Calculated properties

Q: What does SG4 give for a neutral In-on-Pt antisite defect (next to 4 In and 8 Pt) in InPt6W [P4/mmm] (32-atom supercell, elemental reference states) (remark: doubtful: it includes the strain energy of another functional's geometry)?
A: The defect formation energy is 0.78 eV.

Task: estimate the r2SCAN+rVV10+SOC result for a neutral La-site vacancy in GaAu4La2Si3 [P-4m2] (30-atom supercell, elemental reference states) (remark: doubtful: it includes the strain energy of another functional's geometry).
Answer: defect formation energy 5.02 eV

Task: estimate the rev-vdW-DF2 result for a neutral Au-on-In antisite defect (site 1 of 2) in In3AuZr4 [P4/mmm] (32-atom supercell, elemental reference states) (remark: doubtful: it includes the strain energy of another functional's geometry).
Answer: defect formation energy -0.40 eV

Task: estimate the HSE06 hybrid DFT result for a neutral Pt-on-Sn antisite defect (6-fold site) in Sn4AgPt2 [R-3m] (28-atom supercell, elemental reference states) (remark: doubtful: it includes the strain energy of another functional's geometry).
Answer: defect formation energy 0.77 eV